Ir(111) with no preadsorbed species, band of the symmetric C-H stretch of CH3 bonded to Si (3 modes per cell) at the reacting site before the step Cl* + SiMe3* → SiMe3Cl (earlier: SiMe3Cl dissociates at its bond to Cl), lateral cell size 1.0 nm²; r²SCAN+rVV10; ⟨d⟩ of the stretching bonds 1.097 Å; Cartesian interatomic force constant along the bond 29.3 eV/Å²
interstitial oxygen near the interface between amorphous HfO₂ and the underlying amorphous In₃GaZn₂O₈, defect bonded to 3 Hf and 1 Zn at q = 0 and to 3 Hf and 1 Zn at q = -2, located in amorphous HfO₂ 0.8 Å from interface 2; HSE06 hybrid DFT (remark: one site in one model; this method missed its lab check); 17O isotropic hyperfine interaction at the main spin-bearing atom, charge state -1 -69.2 MHz
(Zn, Si) co-doped layered hexagonal GaN with 16.7% Zn and 16.7% Si on the cation sites, layers held flat, Ga₃₂Zn₈Si₈N₄₈ SQS supercell, one configuration, coherent with wurtzite (0001) at 0% biaxial strain; r²SCAN+rVV10 (remark: not checked against measurements); unit-cell dimension a 3.148 Å; lattice constant c 5.059 Å
carbon-bridged OSG (SiCOH) with bridging CH₂:O = 1:3 (model Si₃₂C₁₆O₄₈H₃₂), reaction Si-C + H2S → Si-SH + H-C of one molecule with one Si-C bond, for one 1.9 Å Si–C bond selected for low product energy, attacked Si coordinated by 1 O and 3 C, leaving C by 2 H and 2 Si, at 108°, 109° and 117° to the breaking bond; r²SCAN+rVV10 (remark: the glass is a bond-switching model); zero-point shift in the energy of the molecular precursor state at the bond (free gas and empty glass as reference) 0.10 eV; ΔE_ZPE at the TS (vs. free gas + empty glass) -0.02 eV; ZPE correction to ΔE_rxn (relative to the separated gas molecule and glass) 0.14 eV
WSi₂ (I4/mmm), freestanding 1.14 nm (110) film, thickness: 5 atomic layers, adsorbate: F (ordered, top side only), coverage: 5.6 atoms/nm²; r2SCAN meta-GGA (remark: magnetic here, unlike the bulk, perhaps spuriously; functionals differ widely on its moments); Fermi-level DOS normalized per conductor atom 0.448 states/(eV atom)
near-interface V_O, monoclinic HfO₂(001) on amorphous SiO₂, 2.6 Å into the monoclinic HfO2 from interface 2, total charge +1, reaction: H in the O vacancy → the vacancy + H on a nearby anion; r²SCAN + harmonic transition-state theory (remark: one path at one site in one model; only H's modes are counted; no tunnelling; not checked against measurements); forward H/D kinetic isotope effect at 125 °C 0.9; forward H/D kinetic isotope effect at 400 °C 1.1; hydrogen/deuterium rate ratio of the back reaction at 125 °C 2.6; hydrogen/deuterium rate ratio of the back reaction at 400 °C 2.0
hydroxylated wurtzite ZnO(0001) surface with 5.6 OH per nm² in bridge sites, surface Zn atom (bonded to 4 O; 1.3 Å below the adsorbate-free surface's top heavy atom; one of 2 alike) beside intact adsorbed CO2, surface coverage 0.92 nm⁻²; HSE06 ΔSCF on r²SCAN+rVV10 geometries (remark: the slab has an unscreened polarization field; the slab's own field lowers the top's lines by roughly 0.2 eV against the substrate's; its calibration, in a metal, may not carry over; a bond of the surface opens); Zn 2p3/2 core-level binding energy (CLBE, from the surface's pre-adsorption vacuum level, aligned to one measured peak) 1024.57 eV
wurtzite Al₀.₆₇Sc₀.₃₃N co-doped with Zn (2.08% of cation sites) and Ti (2.08% of cation sites), stress-free, one Al₃₀Sc₁₆TiZnN₄₈ SQS, most favourable unconstrained ferroelectric reversal path identified in a cell of 48 f.u.; r2SCAN meta-GGA (remark: not checked against measurements); ferroelectric switching barrier 74.0 meV per formula unit
amorphous In-Ga oxide (In:Ga = 1:2), Ga atom (bonded to 5 O at 1.87 to 1.98 Å) (the higher in coupling of 2 such), defect-free, quenched sample 7; r2SCAN meta-GGA (remark: such values missed their lab check; a learned potential made the glass); ⁷¹Ga C_Q 12.5 MHz; η (EFG) 0.63
TiN (Fm-3m), In migration by the vacancy mechanism, on N's site, paired with a vacancy of N; RPBE on r²SCAN geometries (remark: not checked against measurements; an upper bound; activation energies built on it missed their lab check); migration energy for three-dimensional diffusion 2.85 eV; E_saddle,max (solute hops) − E_min (solute–vacancy pair) 1.42 eV
amorphous oxide of In and Zn in the atomic ratio 5:1, O atom (bonded to 3 In; to 4 In without the defect; 2.61 Å from the defect) at an O vacancy (charge +2; the missing O was bonded to 4 In; nearest metals In at 2.2 Å, In at 2.2 Å, In at 2.4 Å, In at 2.4 Å and In at 3.0 Å); LAK on r²SCAN geometries (remark: such values missed their lab check; a learned potential made the glass); ¹⁷O quadrupole coupling C_Q (eQV_zz/h) 2.60 MHz
Nd/Al co-doped BaTiO₃ perovskite (1 Nd replacing Ba and 1 Al replacing Ti per 8 f.u.), single-domain crystal at 0 K modeled by one zero-stress SQS, strain held fixed, space group R3m, pseudocubic lattice constants a ≤ b ≤ c; GGA-PBEsol (remark: the same calculation in r2SCAN+rVV10 missed its lab check; the cell is polar, so this may be a frozen ferroelectric's response); avg. static dielectric constant κ 101; static dielectric constant along a 101; static dielectric tensor component ε_bb 101; zero-frequency relative permittivity for E ∥ c 101
Ti2AlN (P63/mmc), Cd migration by the vacancy mechanism, on Al's site, paired with a vacancy of Al; optB86b-vdW on r²SCAN geometries (remark: not checked against measurements; activation energies built on it missed their lab check); barrier to migration parallel to the (001) plane 0.71 eV; E_saddle,max (solute hops) − E_min (solute–vacancy pair) 0.63 eV
SiH3Cl adsorbed on Si-terminated TaSi2(10-12) precovered with 7.9 CH3O per nm², 1.53 nm² cell; rev-vdW-DF2 (remark: the surface itself rearranges; an adsorbed state may be short-lived; it may split as it lands; the layer has a lower arrangement that the search missed; the search may have missed a lower arrangement of the layer; may include a further rebuilding of the surface); sum of net atomic Bader charges over the adsorbate -0.72 e; ΔWF on adsorption 0.07 eV; ω_max of the adsorbate (harmonic) 2132 cm⁻¹
(0001) surface of β-Si₃N₄ with NH₂ and NH coverages of 6.0 and 6.0 nm⁻², C atom (in C4H10O2Sb; bonded to 2 H, O and C; one of 2 alike) of the adsorbed product of the step N-H* + Sb(OEt)3 → N-Sb(OEt)2* + EtOH, surface coverage 0.67 nm⁻²; r²SCAN+rVV10 (remark: the product may have lower forms); length of the C–H bond 1.10 Å; length of the C–O bond 1.43 Å; internuclear distance of the carbon-carbon bond 1.51 Å; height above the topmost non-hydrogen atom of the adsorbate-free surface 2.0 Å
intermediate in the aqueous cleavage of the Si-C bond of SiH-CH2 at a corner of the cage Si4(CH2)6, whose other corners bear H (a cluster model of SiC) by water, 3 further explicit waters, in pure water, associative path; at this point: adduct; ωB97M-V/SMD//B3LYP-D4; Wiberg bond order (WBO) of the silicon–carbon bond to the leaving group 0.76; IAO atomic charge at the Si centre 1.29 e; IAO charge q(C) of the leaving atom -1.08 e; new-bond Si–O Wiberg index 0.55
wurtzite GaN (P6₃mc), gallium-site cadmium adjacent to gallium-site zinc, charge -1, spin 1/2, about C1 symmetry, nucleus: Ga with 4 N at 1.92 to 1.95 Å, 1.92 Å from the atom with the most spin; PBEsol on HSE06 geometries; ⁶⁹Ga quadrupole coupling constant 5.33 MHz; Voronoi spin population of the atom 0.001 electrons
hydroxylated α-Al₂O₃(0001), with 5.1 terminal OH and 5.1 bridging OH per nm², reaction O-H* + GaMe3 → O-GaMe2* + CH4 (first ligand exchange), periodic cell with a 1.37 nm² cross section; r²SCAN+rVV10; position of the slab's highest filled level on the vacuum scale prior to the reaction step -7.48 eV; lowest unoccupied energy level of the starting slab with respect to vacuum -1.76 eV; Δμ_z per cell at the TS relative to the surface before reaction (z along the outward normal) 0.32 e Å
cubic GaP, phosphorus-site oxygen adjacent to phosphorus-site oxygen, charge -2, C1 symmetry, local vibrational mode: the 4th highest of 5; r2SCAN meta-GGA (remark: the cell may be too small; may lie within the host's longitudinal optical band); proportion of the vibrational mode's kinetic energy carried by the defect O with the smaller separation from its closest Ga 0.22; modal KE fraction (nearby P, maximum of 3 values) 0.20; mode kinetic energy fraction on the defect O with the longer nearest-neighbor O–Ga distance 0.15; mode kinetic energy fraction on the 2nd-largest contributor of 3 nearby P atoms 0.08; fraction of the mode's kinetic energy on a nearby P atom (3rd largest contribution among 3 such atoms) 0.06; fraction of the mode's kinetic energy on a Ga atom 2.02 Å from the defect's O atom 0.03
cristobalite-like GeSe₂ (I4̄2d), interstitial silver atom; r²SCAN+rVV10 with HSE06 band edges (remark: a lower state may be missing; a further charge may be stable); max. stable charge state q 1 e; lowest stable charge state q -1 e
monoclinic HfO2 (P21/c), Si on Hf's site next to a vacancy of O, on the O site with 3 Hf neighbours at a mean 2.08 Å, net spin 1 μB at charge -1 and 0 μB at charge -2; HISS (remark: such barriers missed their lab check, and real ones can be far lower); classical barrier for electron capture at charge state -1 (configuration-coordinate diagram) 0.02 eV; Marcus barrier for electron capture in charge state -1 0.02 eV
amorphous InGaZnO₄ generated with a cooling rate of 3 K/ps, In atom (bonded to 7 O at 2.17 to 2.52 Å), non-defective cell, melt-quench realization 6; r2SCAN meta-GGA (remark: such values missed their lab check, which had only other elements; a learned potential made the glass); ¹¹⁵In quadrupolar coupling constant C_Q -191 MHz; η (EFG) 0.72
the first transition state in the aqueous cleavage of the Si-O bond of Si(OSiH3)2(OH)-OH (a cluster model of SiO2) by H3PO4 with H3O⁺, 3 further explicit waters, etchant at 1 mol/L, its parts already together, associative path; at this point: Si-O forms; ωB97M-V/SMD//B3LYP-D4; Wiberg bond order (WBO) of the silicon–oxygen bond to the leaving group 0.72; IAO atomic charge at the Si centre 1.90 e; IAO charge q(O) of the leaving atom -0.88 e; WBI(Si–O, forming) 0.28
a-Al₂O₃/a-SiO₂ interface with a nearby oxygen vacancy, 6.1 Å into the amorphous SiO2 from interface 1, total charge 0, reaction: among the atoms of Si-Si + H2O, a step that breaks O-H and forms Si-H; r²SCAN+rVV10 (remark: one path at one site in one model; may include a change elsewhere in the stack; the start is hardly a minimum; not checked against measurements); initial-state energy relative to the isolated neutral site and gas-phase H₂O -0.68 eV